- clean Mo(110) surface, reaction MoCl5 → MoCl4* + Cl* at a full inhibitor layer of trichloro(propyl)silane (bound by Si(nPr)Cl3 → SiC3H7* + 3 Cl*; 2.0 per nm²), less one molecule per cell,, supercell area of 1.54 nm²: r²SCAN+rVV10 (remark: an unconfirmed saddle; the inhibitors move aside, over an unknown barrier; the reference layer relaxed to a lower form) atoms-in-molecules (AIM) charge of the reacting Cl atom at the transition state -0.60 e